DFT results

crystal & system & functional & remark & segregation energy from a substitutional site in bulk Si (negative if bound) (most stable site) [eV] \\
\hline
Au substituting for Si at the Σ13 (510)[001] symmetric tilt grain boundary in diamond-cubic Si & in charge state 0, with 1.51 nm² of boundary area per solute atom & PBEsol & not checked against measurements & -0.80 \\